compound & space group & system & method & remark & result & measured \\
\hline
rhombohedral PtPdNi$_2$ & #160 & (11-20) facet, 8.0 Å slab & DFT-r2SCAN & - & mean nearest-neighbour distance 2.499 Å; extent of the slab's atomic coordinates along the surface normal 6.867 Å; shortest interatomic distance 2.357 Å & - \\
PtPd2Ni5 & Pmm2 & - & PBEsol+DMFT & - & largest lasting magnetic moment of any d shell in the paramagnetic regime 0.535 μ_B; highest instantaneous on-site magnetic moment of the d electrons 1.061 μ_B & - \\
orthorhombic europium(II) hydride & #62 & (001) facet, 10.4 Å slab & DFT-PBEsol & - & largest single-site spin moment (m$_{max}$) 6.617 μ_B & - \\
Mn6Co5Pt & Immm & (001) surface, 6.1 Å film & SevenNet-0 (machine-learned potential) & - & surface energy 1.57 J m-2 & - \\
hexagonal ordered W$_{0.75}$Mo$_{0.25}$Se$_2$ & #187 & - & rMS-RPBEl & - & calculated widest gap in the density of states around E$_F$ 1.075 eV; calculated HOMO-LUMO energy gap ΔE$_{HL}$ 1.075 eV & - \\
L12 VPd$_3$ & - & - & DFT-PBEsol & - & DOS within ~0.4 eV of E$_F$ 1.012 states/eV per atom; electron spin polarization in an energy window around E$_F$ 73.68 %; largest single-site spin moment (m$_{max}$) 1.237 μ_B & - \\
tetragonal Zr$_2$PdAu$_3$ & #99 & neutral interstitial B, 24-atom supercell & DFT-r2SCAN & - & max. displacement of host atoms 0.296 Å & - \\
ilmenite-type zinc metatitanate & - & vanadium substitutional on Zn, sublattice concentration 1/14 & DFT-HSE06 & - & calculated widest gap in the density of states around E$_F$ 2.839 eV; calculated HOMO-LUMO energy gap ΔE$_{HL}$ 1.849 eV; cell spin magnetic moment 3 μ_B; largest single-site spin moment (m$_{max}$) 2.313 μ_B & undoped ZnTiO3 (R-3): band gap = 3.1 eV \\
tetragonal Sc$_2$Ag$_3$ & #139 & neutral missing Sc atom, 25-atom supercell & DFT-r2SCAN & - & average outward movement of the atoms coordinating the defect site -0.012 Å; max. displacement of host atoms 0.228 Å & - \\
hexagonal CeSeH & #194 & - & DFT-HSE06 & - & largest single-site spin moment (m$_{max}$) 0.912 μ_B & - \\
monoclinic ordered Ba$_{0.5}$Sr$_{0.5}$V$_2$MoO$_8$ & #12 & - & SevenNet-0 (machine-learned potential) & - & isotropic shear modulus μ (Hill approximation) 7.25 GPa; polycrystalline Young's modulus (Hill) 20.77 GPa; max. Γ phonon freq. (computed cell) 915.1 cm⁻¹; Voigt-Reuss-Hill Poisson ratio ν$_{VRH}$ 0.432; longitudinal wave velocity of the polycrystalline aggregate 4.056 km/s; speed of sound (shear waves, polycrystal) 1.406 km/s & - \\
TiSn$_4$S$_5$Se$_5$ & - & neutral S antisite on the Se site (site 5 of 5) in a sheet, vs. pure elements, 30 atoms/cell & PET-OMat-S (machine-learned potential) & - & E$_{form}$ -0.10 eV & - \\
hexagonal GaAl$_5$ & #187 & (11-20) facet, 8.5 Å slab & PET-OMAD-S (machine-learned potential) & - & surface energy 0.97 J m-2 & - \\
orthorhombic ordered Mg$_{0.5}$Cd$_{0.5}$S & #59 & (010) facet, 10.6 Å slab & DFT-PBEsol & - & surface energy 0.43 J m-2 & - \\
monoclinic Ir$_2$CoGe$_4$ & #12 & (001) facet, 11.1 Å slab & DFT-HSE06 & doubtful: it includes the strain energy of another functional's geometry & surface energy 1.47 J m-2 & - \\
tetragonal AgHg$_2$TlS$_4$ & #121 & - & PET-OMat-S (machine-learned potential) & - & isotropic shear modulus μ (Hill approximation) 16.21 GPa; polycrystalline Young's modulus (Hill) 43.71 GPa; C$_{11}$ 59.55 GPa; C$_{12}$ 42.38 GPa; C$_{13}$ 41.99 GPa; C$_{33}$ 59.86 GPa & - \\
monoclinic ordered Li$_2$Mg$_{0.5}$Cd$_{0.5}$CoN$_2$ & #6 & - & PBEsol+SOC & not the ground state & calculated band-gap energy 0.00 eV & - \\
YRhGa & Pnma & Zn substituting for Ga, 1 in 8 & DFT-r2SCAN & - & substitution energy E$_{sub}$ 0.65 eV & - \\
monoclinic MgGaAs & #5 & (001) facet, 15.0 Å slab & DFT-PBEsol & doubtful: the cells may differ in a second way, such as a distortion that only some of them made, so their differences needn't come from the stated change & surface energy 0.37 J m-2 & - \\
L10 PtHg & - & (110) facet, 12.6 Å slab & DFT-PBEsol & - & calculated band-gap energy 0.00 eV & - \\
rhombohedral ordered Sn$_{0.5}$GeSi$_{1.5}$N$_4$ & #166 & As substitutional on N (next to 1 Ge and 3 Si), sublattice concentration 1/16 & DFT-PBEsol & - & substitution energy E$_{sub}$ 4.17 eV & - \\
tetragonal Sc$_5$Ru$_4$Ga & #123 & (101) facet, 9.4 Å slab & DFT-r2SCAN & - & mean nearest-neighbour distance 2.632 Å; extent of the slab's atomic coordinates along the surface normal 8.640 Å; shortest interatomic distance 2.515 Å & - \\
monoclinic VNiGe & #11 & (001) facet, 6.7 Å slab & TM & - & electron work function 4.60 eV & - \\
KAsF6 & C2/m & (010) surface, 11.5 Å film & WC & - & calculated band-gap energy 5.89 eV & - \\